We ran TASK on an N dangling bond (backed by two Si) near the interface of SiO2 on Si3N4 (6.0 Å into the amorphous Si3N4 from interface 2) (remark: one site in one model; shallow levels aren't counted) and found that its equilibrium trap charge state with EF at Ev of a-Si3N4 is 0.00 e and its charge state of lowest formation energy at the conduction band minimum of amorphous Si3N4 is -1 e.

We ran r²SCAN on an O atom (bonded to 1 In and 3 Zn at 1.94 to 2.09 Å) in a-InZnO (In:Zn = 1:3) (defect-free, melt-quenched sample 4) (remark: such values missed their lab check; a learned potential made the glass; the sign means little, as η is near 1) and found that its nuclear quadrupole coupling constant C_Q of ¹⁷O is 1.71 MHz and its EFG asymmetry parameter η is 1.

We ran HISS on O-vacancy defect near the interface of an amorphous SiO2 film on amorphous InGaZnO4 (model #2) (5.3 Å into the amorphous SiO2 from interface 2, total charge +1, reaction: among the atoms of Si-H-Si, a step that breaks O-Si and Si-H and forms Si-Si and O-H) (remark: one path at one site in one model; a more direct path may be much lower; an end point may not be fully relaxed; may include a change elsewhere in the stack; more than one step, with one saddle converged; the path dips below its start; not checked against measurements) and found that its forward energy barrier is 3.05 eV.

We ran ωB97M-V//ωB97X-D3(BJ) on the gas-phase dissociation Rh(MeCp)(CO)2 → Rh(MeCp)(CO) + CO (remark: not checked against measurements; far from the other functionals; a ground state's spin is unsure) and found that its bond dissociation energy D_0 is 2.10 eV.

When an O atom (bonded to 1 In and 2 Ga at 1.82 to 2.30 Å) in amorphous phase of In-Ga-Zn-O with 2:2:1 cation stoichiometry (defect-free, melt-quenched sample 1) is calculated with LAK on r2SCAN geometries (remark: such values missed their lab check; a learned potential made the glass), the nuclear quadrupole coupling constant C_Q of ¹⁷O is 4.69 MHz.

When one Re adatom on free-standing graphene with a H-saturated four-atom hole (one C and its three neighbours removed), one H per each of 6 edge atoms is calculated with RPBE on r2SCAN+rVV10 geometries (remark: the same calculation in r2SCAN+rVV10 missed its lab check; a second code binds it more weakly; a lower state that displaces an atom of the sheet isn't counted), the adsorption energy at the most stable site, relative to the isolated atom (positive = bound) is 1.28 eV.

When perovskite BaTiO3 with 1 Y_Ti and 1 Nb_Ti substitutions in 8 formula units (lowest-energy configuration found, zero stress, space group Cm, pseudocubic axes with a ≤ b ≤ c) is calculated with GGA-PBEsol (remark: the same calculation in PBEsol on the r2SCAN+rVV10 structure missed its lab check), the optical dielectric constant along the a axis is 5.50, the b-axis optical permittivity is 5.50 and the c-axis electronic dielectric constant is 5.27.

We ran r²SCAN on a Si DB backed by three Si atoms near the Si(001)/Al2O3 interface (0.6 Å deep in Si, interface 2, bottom Si(001)/Al2O3 interface) (remark: one site in one model; the same calculation in HSE06 failed its lab check) and found that its 0/-1 CTL with respect to the VBM of Si is 0.50 eV.

We ran transition-state theory on rev-vdW-DF2//r2SCAN+rVV10 on the reaction BCl3(g) + H* → BCl2* + HCl(g) (exchange with a surface group; the two bonds swap partners) at a surface Si atom that is rebonded to a step on H-terminated Si(001)-(2×1) with rebonded SB steps (periodic surface cell, 4.73 nm²) (remark: not checked against measurements) and found that its log10 of the reaction rate per free site in s⁻¹ from the gas at 1 Torr and 400 °C is -5.6, its log10 of the reaction rate per free site in s⁻¹ from the gas at 1 Torr and 600 °C is -3.7, its log10 of the reaction rate per free site in s⁻¹ from the gas at 1 Torr and 800 °C is -2.5, its log10 of the reaction rate per free site in s⁻¹ from the gas at 1 Torr and 1000 °C is -1.6, its log10 of the rate constant in s⁻¹ from the adsorbed state at 400 °C is 3.1 and its log10 of the rate constant in s⁻¹ from the adsorbed state at 600 °C is 5.2.

When the isolated neutral Sn–Bi diatomic system (lowest-energy electronic solution found, head-on encounter, energy as ECM) is calculated with scalar-relativistic MP2 (remark: not checked against measurements; lacks spin-orbit coupling, which matters here), the internuclear separation at closest approach for E = 1 eV is 2.084 Å, the internuclear separation at closest approach for E = 3 eV is 1.990 Å, the internuclear separation at closest approach for E = 10 eV is 1.804 Å, the internuclear separation at closest approach for E = 30 eV is 1.572 Å and the internuclear separation at closest approach for E = 100 eV is 1.293 Å.

When the gas-phase ligand exchange Ir(acac)(cod) + SiH2Cl2 → Ir(cod)Cl + SiH2ClOC(CH3)(CHC(CH3)(O)) (acac: acetylacetonate, cod: 1,5-cyclooctadiene) is calculated with PW6B95-D3(BJ)//ωB97X-D3(BJ) (remark: not checked against measurements; the saddle lies below the separated products), the ΔH‡ (298 K, singlet path, vs. separated reactants) is 58.9 kJ/mol.

When the band of the bend of OH bonded to two Hf (the 3rd highest in wavenumber of 5 such; one mode per cell) at the reacting site after the step O-H* + HfCl4 → O-HfCl3* + HCl on hydroxylated monoclinic HfO2(-111), with 2.3 terminal OH and 2.3 bridging OH per nm² (1.3 nm² cell) is calculated with r2SCAN+rVV10 (remark: not checked against measurements; the product may have lower forms), the integrated IR absorption intensity per cell, polarised along the surface normal is 71 km/mol.

When the reaction Ru(chd)(CO)3 → RuC9H8O3(NH2)* (in which the surface's Si-N bond parts, with what it took from the surface in brackets; Ru(chd)(CO)3 = tricarbonyl(1,3-cyclohexadiene)ruthenium) on a-Si3N4 with 4.3 NH2/nm² and 4.3 NH/nm² (1.16 nm² surface unit cell, gas-phase pressure of 10 Pa) is calculated with transition-state theory on rev-vdW-DF2//r2SCAN+rVV10 (remark: this method missed its lab check on sticking probabilities; its edge-sharing tetrahedra may be unusually reactive; one patch of a glass that a learned potential made; the slab has a lower form; with estimated vibrations), the log10 k_fwd (k_fwd in s⁻¹, adsorbed reactant) at 250 °C is -4.8.

We ran rev-vdW-DF2 on lone aluminum atom on a free-standing one-layer 1H-NbS2 membrane with one vacant S column (two S atoms missing) (where the adatom comes to rest) and found that its QTAIM charge of Al is 1.06 e, its local magnetic moment on the Al atom from Hirshfeld partitioning is 0.00 Bohr magnetons, its total spin moment of the cell is 0 Bohr magnetons, its d_min(Al–S) is 2.30 Å and its d_min(Al–Nb) is 2.69 Å.

When gaseous CF2=C=CF2 (name: tetrafluoroallene) is calculated with binary-encounter-Bethe (BEB) theory on Hartree-Fock orbitals with an ωB97M-V threshold (remark: not checked against measurements), the electron energy E_max at peak ionization cross section is 109 eV.

When a C atom (bonded to 3 H and Al; one of 2 alike) of intact adsorbed AlMe3 on clean (110) surface of NiAl (adsorbed at a surface density of 1.08 × 10¹⁴ per cm²) is calculated with RPBE ΔSCF on r2SCAN+rVV10 geometries (remark: not checked against measurements), the C 1s binding energy shift relative to C bonded to 3 H and Al in gas-phase trimethylaluminum, with the work function of the adsorbate-free surface added is -1.98 eV.

When the vapor-phase elimination of atomic Br from WBr4 to give WBr3 is calculated with PBE0-D3(BJ)//ωB97X-D3(BJ) (remark: not checked against measurements), the bond dissociation energy D_0 is 3.31 eV.

When the bond scission of adsorbed CCCCC that gives CCC* and C2* on Si-terminated MoSi2(112) with the tetragonal crystal structure is calculated with harmonic transition-state theory on rev-vdW-DF2 (remark: this method missed its lab check on barriers; the surface itself rearranges), the log10 k_fwd (s⁻¹) at 200 °C is -7.5, the log10 k_fwd (s⁻¹) at 300 °C is -3.8, the log10 k_fwd (s⁻¹) at 400 °C is -1.2 and the log₁₀(k_−1/s⁻¹), reverse step, per site with θ = 1 for each reacting adsorbate, T = 300 °C is 2.1.

We ran DLPNO-CCSD(T)/CBS//B3LYP-D4 plus ωB97M-V/SMD solvation on the process NH3 + SiF(OH)2(OSiH3) → SiF(OH)2(NH2) + SiH3(OH) in the aqueous phase (1 mol dm⁻³ in pure water, undissociated forms, no explicit solvent) (remark: checked against only a few measurements) and found that its reaction free energy at 25 °C is 47.7 kJ/mol.

We ran r²SCAN on H interstitial in amorphous In-Ga-O (In:Ga = 3:1) (N = 180 atoms, sample 6) (remark: a learned potential made the glass; the activation energy is too high, to judge by measurements) and found that its long-range migration barrier from the lowest-energy site, charge state +1 is 1.04 eV.

We ran LAK ΔSCF on r2SCAN geometries on an O atom (neighbours Ga at 1.88 Å (which has 5 O), Zn at 2.08 Å (5 O), In at 2.09 Å (5 O), Zn at 2.19 Å (5 O); 3.2 Å from the defect) at an O vacancy holding one H (charge +1; as H on metal; the missing O was bonded to 3 In; nearest metals In at 2.1 Å, In at 2.2 Å, In at 2.6 Å, Zn at 3.3 Å and Zn at 3.5 Å) in amorphous phase of In-Ga-Zn-O with 3:1:2 cation stoichiometry (remark: not checked against measurements; a learned potential made the glass; without the cell's charged background, about 0.2 eV higher per unit of positive charge) and found that its ΔEB(O 1s) with respect to the pristine-film O average is 0.16 eV.

We ran GGA-PBEsol on Y-doped wurtzite AlN with Y on 33.3% of cation sites (fully relaxed, single Al32Y16N48 SQS) (remark: the same calculation in r2SCAN+rVV10 missed its lab check) and found that its thickness-mode electromechanical coupling coefficient kt² is 15.7 %.

When the Langmuir–Hinshelwood step MoO2Br2* + B* → MoO2Br* + BBr* on the (110) surface of Mo precovered with 23.2 B per nm² (cell cross-section 1.12 nm^2) is calculated with harmonic transition-state theory on r2SCAN+rVV10//rev-vdW-DF2 (remark: the same calculation in rev-vdW-DF2 missed its lab check on clean surfaces' barriers; only an estimate, as no saddle converged; may be too fast, as any rise to the separated fragments isn't counted), the log10 of the forward rate constant in site⁻¹ s⁻¹ at 200 °C and unit coverages is 9.4, the log10 of the forward rate constant in site⁻¹ s⁻¹ at 300 °C and unit coverages is 9.7 and the log10 of the forward rate constant in site⁻¹ s⁻¹ at 400 °C and unit coverages is 10.0.

When SrIrIn2 (space group Cmcm) (r2SCAN structure, axes a < c < b) is calculated with r2SCAN+SOC + Boltzmann transport with a constant mean free path (remark: the same calculation in r2SCAN missed its lab check; the mean Hall coefficient's sign depends on the scattering that is assumed; so anisotropic that a polycrystal's value can lie far from the mean), the ordinary Hall effect (OHE) coefficient in a weak a-axis magnetic field at 295 K (negative for electrons) is -4.78 ×10⁻¹⁰ m³/C, the ordinary Hall effect (OHE) coefficient in a weak b-axis magnetic field at 295 K (negative for electrons) is 1.40 ×10⁻¹⁰ m³/C, the low-field ordinary Hall coefficient RH at 295 K for B ∥ c is 1.38 ×10⁻¹⁰ m³/C and the 295 K ordinary Hall coeff. (low field, avg. over directions, − for electrons, + for holes) is -0.668 ×10⁻¹⁰ m³/C.